First-principles data

Compound & Space group & Case & Theory & Remark & Hole mass (harmonic mean over directions) [m_e] & measured \\
\hline
Cu2S & P43212 & +0.5% uniaxial strain along [110] & r2SCAN+D3(BJ)-ATM & doubtful & 0.991 & unstrained Cu2S (α, orthorhombic): hole mass = 1.8 m_e \\